First-principles data

crystal; system; theory; remark; result
a Si dangling bond (backed by two Si and one O) near the interface of SiO2 on Si(001) (model 3); 0.7 Å into the Si from interface 2, total charge 0, reaction: Si-H + HF → Si-F + H2; RPBE + transition-state theory with a kT/h prefactor; "one path at one site in one model; an end point may not be fully relaxed; the path dips below its end; the products have a lower arrangement; not checked against measurements"; "log10 of the zero-point-corrected reverse rate per second (at 125 °C) -2.8; log10 of the zero-point-corrected reverse rate per second (at 400 °C) 3.9"
amorphous AlOF; ligand transfer F* + SiHCl(CH3)2 → H* + SiFCl(CH3)2, which hands H to a top Al atom (originally bonded to 4 F and 2 O), 1.39 nm² cell; rev-vdW-DF2//r2SCAN+rVV10; "r2SCAN+rVV10 missed its lab check on barriers; a lower path may exist; includes a rearrangement after desorption; one site of one small amorphous model; the barrier may be largely the molecule's release from another site; the starting site has a lower form"; overall barrier (largest rise from any state to a later one, desorption included) 1.74 eV
five-coordinate site of α-AlF3(01-12); ligand transfer F* + B(CH3)3 → CH3* + BF(CH3)2, which hands CH3 to a top Al atom (originally bonded to 5 F), periodic surface cell, 1.92 nm² in area; r2SCAN+rVV10; this method missed its lab check on barriers; "activation barrier (from the adsorbed state) 0.67 eV; transition-state energy (relative to the separated reactants) -0.07 eV; reverse barrier (from the adsorbed products) 0.10 eV; overall barrier (largest rise from any state to a later one, desorption included) 1.99 eV"
hafnon (hafnium(IV) silicate); P_Si–H_i pair, charge -1, spin 1/2, about C1 symmetry, nucleus: O with 1 P at 1.70 Å and 2 Hf at 2.10 to 2.11 Å, 1.7 Å from the atom with the most spin; DD-PBE0 on HSE06 geometries; this charge is never the stable one; "isotropic ¹⁷O hyperfine coupling a -31.9 MHz; axial ¹⁷O hyperfine coupling b (A∥ = a + 2b) -10.8 MHz; quadrupole coupling eQVzz/h of ¹⁷O -3.72 MHz; net spin on the atom (in its Voronoi cell) 0.072 electrons"
α-cristobalite SiO2(101) terminated by 4.9 non-geminal single silanol groups per nm²; "reaction O-WCl3(OH)* + H2O → O-WCl2(OH)2* + HCl (co-reactant's ligand exchange; following O-H* + WCl5 → O-WCl4* + HCl and then O-WCl4* + H2O → O-WCl3(OH)* + HCl; the grafted W is bonded to one O and one OH of the surface), slab model with a 1.63 nm² lateral cell"; transition-state theory on rev-vdW-DF2//r2SCAN+rVV10; "r2SCAN+rVV10 missed its lab check on barriers; a higher saddle may lie on the way; a lower path may exist; the products lie above the transition state"; "log10 of the rate of crossing the barrier in s⁻¹ (from the gas at 1 Torr, per free site, 300 °C) 3.1; log10 of the rate of crossing the barrier in s⁻¹ (from the gas at 1 Torr, per free site, 400 °C) 3.0; log10 of the rate constant of crossing the barrier in s⁻¹ (from the adsorbed state, 100 °C) 0.1; log10 of the rate constant of crossing the barrier in s⁻¹ (from the adsorbed state, 200 °C) 2.7; log10 of the rate constant of crossing the barrier in s⁻¹ (from the adsorbed state, 300 °C) 4.3; log10 of the rate constant of crossing the barrier in s⁻¹ (from the adsorbed state, 400 °C) 5.5"
reaction Ti(N(CH3)2)3(Cp)* → Ti(N(CH3)2)2(Cp)* + N(CH3)2* on Si-terminated C54-TiSi2(111) precovered with 8.8 Cl per nm²; slab area 1.82 × 10⁻¹⁴ cm² per cell; RPBE//rev-vdW-DF2; "the surface itself rearranges; the layer rearranges into a lower form than its reference; an adsorbed state may be short-lived; counts from the reactant's rearranged layer; the top may be too high, as its layer is in a higher form than the reactant's; may include a further rebuilding of the surface; the reactant is unbound in this method, so this means little"; activation barrier from the adsorbed reactant 2.51 eV
Ga-Zn-O in the amorphous phase (Ga:Zn at. ratio 1:5); mean spectrum of 8 random O atoms, no defects, quench #5, broadening = 1 eV, energy calibrated to expt. ZnO peak; LAK with a full core hole on r2SCAN geometries; "such values missed their lab check; a learned potential made the glass"; "onset of the O K-edge absorption (where the cross-section reaches 0.25 Mb) 532.15 eV; centroid of the O K-edge absorption (over 528 to 548 eV) 538.59 eV; peak energy of the O K-edge absorption (1st of 2 peaks) 535.3 eV; peak energy of the O K-edge absorption (2nd of 2 peaks) 537.4 eV"
hexagonal lanthanum(III) oxide; Al_La–Zr_La pair, charge +1, atom: Zr with 6 O at 2.11 to 2.22 Å, part of the defect; HSE06 ΔSCF on r2SCAN geometries; such values missed their lab check, which had only other elements; core-level Zr 3d binding-energy shift (relative to Zr on La's site at charge +1) 0.02 eV